DFT results

triclinic ordered PdSi2.5Ge0.5P2 [P1, triclinic] was studied in GGA-PBEsol, where its volume equals 17.1 Å³/atom.

orthorhombic La2Te3 [Fddd, orthorhombic] was studied in PET-OMat-S+D3(BJ) (machine-learned potential), where its volume equals 39.5 Å³/atom.